DFT results

* SnNi3 [I4/mmm]: PBEsol density of states within about 0.2 eV of the Fermi level 0.900 states/eV per atom
* Zr2B3 [Cmcm], ε_[001] = +2%, uniaxial: PBEsol density of states within about 0.2 eV of the Fermi level 0.398 states/eV per atom, energy relative to the unstrained cell 6.497 meV/atom, uniaxial stress, positive in tension 9.136 GPa
* FeCoIn [I4mm]: HISS density of states within about 0.2 eV of the Fermi level 0.344 states/eV per atom, spin polarisation near the Fermi level -48.20 %, largest spin moment on one atom 3.167 μB
* Ba2CoKN [P4/mmm]: HSE06 density of states within about 0.2 eV of the Fermi level 0.519 states/eV per atom, elastic constant C11 51.66 GPa, elastic constant C12 6.40 GPa, elastic constant C13 16.69 GPa, elastic constant C33 163.7 GPa, elastic constant C44 14.34 GPa
* α-SnO [P4/nmm], -1.2% uniaxial strain along [110]: LDA density of states within about 0.2 eV of the Fermi level 0.049 states/eV per atom, energy relative to the unstrained cell 1.523 meV/atom, uniaxial stress, positive in tension -2.357 GPa
* IrSb [Fm-3m]: r2SCAN+SOC density of states within about 0.2 eV of the Fermi level 0.529 states/eV per atom, mean Fermi velocity 6.705 10⁵ m/s, energy relative to the P63/mmc structure 391.8 meV/atom
* Ag3GaTe4 [I-42m]: r2SCAN density of states within about 0.2 eV of the Fermi level 0.652 states/eV per atom, shear modulus (Hill average) 7.52 GPa, Young's modulus (Hill average) 21.41 GPa, elastic constant C11 50.73 GPa, elastic constant C12 44.75 GPa, elastic constant C13 43.41 GPa
* HfZr4N5 [I4/mmm], +2.25% biaxial strain in the (110) plane: r2SCAN density of states within about 0.2 eV of the Fermi level 0.325 states/eV per atom, energy relative to the unstrained cell 21.41 meV/atom, mean in-plane stress, positive in tension 12.36 GPa